Calculated properties

the reaction CH3CHCHC(CH3)O* → CH3CCHC(CH3)O* + H* on Mo(110); harmonic transition-state theory on optB88-vdW//rev-vdW-DF2 (remark: the same calculation in rev-vdW-DF2 missed its lab check on barriers); log10 of the forward rate constant in s⁻¹ (200 °C): 10.3; log10 of the forward rate constant in s⁻¹ (300 °C): 10.8; log10 of the forward rate constant in s⁻¹ (400 °C): 11.2; log10 of the backward rate constant in s⁻¹ (300 °C, per site at unit coverages): 3.5; log10 of the reaction probability per collision from the gas (300 °C): 0.0
surface reaction CH$_3$C(CH$_2$)(O)C(CH)CH$_2$(ads) + O(ads) → CH$_3$C(CH)(O)C(CH)CH$_2$(ads) + OH(ads) on Ru(10-11); harmonic transition-state theory on RPBE//rev-vdW-DF2; log10 of the forward rate constant in s⁻¹ (200 °C, per site at unit coverages): -2.7; log10 of the forward rate constant in s⁻¹ (300 °C, per site at unit coverages): 0.1; log10 of the forward rate constant in s⁻¹ (400 °C, per site at unit coverages): 2.0; log10 of the backward rate constant in s⁻¹ (300 °C, per site at unit coverages): 6.0